At the HSE06 level, YNaOS (R-3m, rhombohedral) (fixed YAgOS cell) shows a computed smallest direct gap of 4.139 eV.
According to DD-RSH-CAM, BaBi2Te4 (R-3m, rhombohedral) has a computed smallest direct gap of 1.001 eV.
According to optB86b-vdW, MoN2 (P6_3/mmc, hexagonal) has a computed smallest direct gap of 1.294 eV.
At the HSE06 level, Li4BaSb2 (R-3m, rhombohedral) shows a computed smallest direct gap of 1.726 eV.
According to TASK, Ag2HSeI (P21/m) has a computed smallest direct gap of 1.692 eV.
According to LDA, CdAl4As4Se (R3m, rhombohedral) has a computed smallest direct gap of 1.480 eV.
At the GLLB-SC level, chalcopyrite AgAlS2 (uniaxially strained by +2% along [001], zero transverse strain) shows a computed smallest direct gap of 3.701 eV. In experiments on unstrained AgAlS2 (chalcopyrite, I-42d), the band gap is 3.13 eV.
According to TASK, Rb2HfCl4Br2 (I4/m) has a computed smallest direct gap of 5.019 eV.